DFT results

[r2SCAN+rVV10] Q³ α-cristobalite SiO2(101) surface (4.9 SiOH nm⁻²), band of the Si-O stretch of OH bonded to Hf and Si (one mode per cell) at the reacting site after the step O-HfCl3* + NH3 → O-HfCl2(NH2)* + HCl (earlier: HfCl4 binds at O-H and loses Cl as HCl), slab model with a cell area of 1.6 nm² (remark: not checked against measurements; the product may have lower forms): infrared intensity (per cell, field normal to the surface) = 47 km/mol